First-principles data

HSE06+D3 gives Y2O2Se (space group P-3m1) a formation energy from the elements of -3.42 eV/atom. r2SCAN+rVV10 gives Li3TiS3Br (space group Pmm2) a formation energy from the elements of -1.57 eV/atom. PBEsol gives BaPtP (space group P213) a formation energy from the elements of -1.15 eV/atom. r2SCAN+rVV10 gives potassium magnesium trichloride (space group No. 127) a formation energy from the elements of -2.28 eV/atom. r2SCAN predicts that P2 Rh2 Sr1 (space group No. 139) has a formation energy from the elements of -1.05 eV/atom. r2SCAN predicts that Be2 Hf1 Ru1 (space group No. 63) has a formation energy from the elements of -0.29 eV/atom. r2SCAN predicts that Hg1 Na3 (space group No. 225) has a formation energy from the elements of -0.13 eV/atom. Measurements on Hg1 Na3 (phase not stated) find a formation enthalpy of -11.1 kcal/mol, or -0.12 eV/atom. r2SCAN predicts that Ca1 P2 Tl2 (space group No. 194) has a formation energy from the elements of -0.46 eV/atom. r2SCAN+U+rVV10 gives Rb2MnBr4 (space group I4/mmm) a formation energy from the elements of -1.69 eV/atom. optB86b-vdW predicts that Ca1 Ga1 N1 (space group No. 129) has a formation energy from the elements of -0.88 eV/atom. r2SCAN+rVV10 gives B7 F6 Y6 (space group No. 38) (nonmagnetic calculation) a formation energy from the elements of -2.23 eV/atom. r2SCAN predicts that As4 K1 Pd3 (space group No. 191) has a formation energy from the elements of -0.27 eV/atom. rev-vdW-DF2 gives Ba5 F6 Sb2 Te5 (space group No. 6) a formation energy from the elements of -2.44 eV/atom. r2SCAN gives Na1 Pd3 Sb2 (space group No. 183) a formation energy from the elements of -0.40 eV/atom. r2SCAN+rVV10 predicts that Be1 Si1 Th1 (space group No. 109) has a formation energy from the elements of -0.66 eV/atom. r2SCAN+rVV10 gives Be2 Cl6 Mg1 (space group No. 68) a formation energy from the elements of -1.83 eV/atom.